Calculated properties

| compound | space group | theory | energy relative to the I-4 order [meV/atom] |
|---|---|---|---|
| LiAgIn₂Se₄ | Ama2 | DFT-r2SCAN | 49.29 |